DFT results

Compound, Symmetry, Theory, D(E) averaged from about 0.4 eV below to about 0.4 eV above E_F [states/eV per atom]
NbAuGa, P-6m2, LDA, 0.621